The reaction O-SiHMe(OEt)* + H2O → O-SiHMe(OH)* + EtOH (co-reactant's ligand exchange; following O-H* + SiHMe(OEt)2 → O-SiHMe(OEt)* + EtOH; the grafted Si is bonded to one O of the surface) on OH-covered a-SiO₂ with 4.1 OH nm⁻² (1.45 nm² cell) was studied in r2SCAN+rVV10 (remark: one patch of a glass that a learned potential made), where its R(Si-O) in the transition-state geometry, new bond equals 1.83 Å, its distance between H and O at the transition state, the shorter of two bonds the reaction forms equals 1.26 Å, its TS bond distance H-O, longer of the two bonds formed in the reaction equals 1.49 Å, its R(O-H) in the transition-state geometry, shorter of the two bonds broken equals 1.03 Å, its TS bond length of the longer of the two O–H bonds that are cleaved equals 1.15 Å and its R(Si-O) in the transition-state geometry, bond broken equals 1.84 Å.
Within r2SCAN+rVV10, the etch step (*Si)2(*SiF)SiF + H2O(g) → (*Si)2SiF(OH) + *SiHF (H2O breaking the Si-Si dimer bond) on Si(100)-(2×1), with one F on each dimer atom (1.18 nm² cell) is found to have a Si-O distance at the transition state (a bond that the reaction forms) of 1.83 Å, a Si-H distance at the transition state (a bond that the reaction forms) of 2.26 Å, an oxygen–hydrogen separation in the transition state for the bond that breaks of 1.01 Å, a scissile Si–Si bond length in the transition-state geometry of 3.22 Å and a transition-state imaginary frequency ν‡ (lower limit) of 220 1/cm.
Within r2SCAN+rVV10, the etch step (*N)2(*NH)Si(OCH3) + H2O(g) → (*N)2Si(OCH3)(OH)···*NH2 (H2O adding across the Si-N back bond (to *NH)) on NH₂/NH-terminated β-Si₃N₄(0001) (6.0 NH₂/nm², 6.0 NH/nm²) (1.50 nm² cell) is found to have a Si-O distance at the transition state (a bond that the reaction forms) of 1.95 Å, a N-H distance at the transition state (a bond that the reaction forms) of 1.27 Å, an oxygen–hydrogen separation in the transition state for the bond that breaks of 1.18 Å and a transition-state imaginary frequency ν‡ (lower limit) of 930 1/cm.
The reaction SiMe3Cl → SiMe3* + Cl* (dissociative adsorption) on pristine α-Al₂O₃(0001) (1.37 nm² cell) was studied in r2SCAN+rVV10, where its R(Si-O) in the transition-state geometry, new bond equals 2.93 Å, its R(Cl-Al) in the transition-state geometry, new bond equals 2.19 Å, its R(Si-Cl) in the transition-state geometry, bond broken equals 2.82 Å and its lower bound on the magnitude of the imaginary frequency at the transition state equals 126 1/cm.